First-principles data

crystal  space group  functional  result
CrMn3Se6  #146  r2SCAN meta-GGA  g(EF) 0.29 per eV per atom
Au2CuLa4Sb8  #121  r²SCAN+rVV10  avg. Im ε_inter for λ from 800 to 2500 nm 17